Simulation summary

perovskite-phase SrZrO₃ with Sn occupying 6 of the Zr sites in 8 formula units, stress-free P21/m structure, one SQS configuration; r2SCAN+rVV10 (remark: not checked against measurements); fraction of O character at the top of the valence band: 0.95; CBM O fraction: 0.46; CBM Sn fraction: 0.43; CBM Zr fraction: 0.06; CBM Sr fraction: 0.05
reaction RuCl2(CO)3* → RuCl2(CO)2* + CO* on Ru/Si-terminated CsCl-type RuSi(110) precovered with 5.1 Cl per nm², surface cell area 0.97 nm²; optB88-vdW//rev-vdW-DF2 (remark: the same calculation in rev-vdW-DF2 missed its lab check on clean surfaces' barriers; the surface itself rearranges; an adsorbed state may be short-lived; the saddle has no imaginary mode on a rigid slab; the layer rearranges into a higher form than its reference, and a lower one may exist); energy barrier for the surface reaction from the adsorbed initial state: 0.71 eV
glassy TiSi₂O₆, one CO molecule, at one cell's bottleneck, in a ring of 3 Ti, 3 Si and 6 O atoms, centred 2.06 Å from the nearest atom of the undisturbed glass, closest contact C to O 2.52 Å, at the transition state; r2SCAN+rVV10 (remark: a learned potential made the glass); highest harmonic eigenfrequency of the guest with the glass immobilised: 2130 cm^-1; 2nd highest harmonic frequency of the guest (host atoms fixed): 280 cm^-1; rigid-host harmonic frequency ω of guest mode 3 (in descending order of frequency): 260 cm^-1; 4th largest harmonic wavenumber of the guest species with the host immobilized: 250 cm^-1; 5th largest harmonic wavenumber of the guest species with the host immobilized: 190 cm^-1
H-capped Si(110) (every first-layer Si bearing a single H), ordered monolayer of the alkyne C6H10 (Si-H* + R-C≡CH → Si-CH=CHR*, R = butyl), molecular coverage 4.79 nm⁻², 2 per periodic cell; r2SCAN+rVV10 on rev-vdW-DF2 geometries (remark: not checked against measurements); reaction energy per molecule relative to the uncoated surface and gas-phase molecules (negative = favorable): -2.33 eV